## AuCu3-type Pd$_{3}$Y, r2SCAN-relaxed structure
LAK results
⟨v$_{F}$⟩: 7.92 ×10⁵ m/s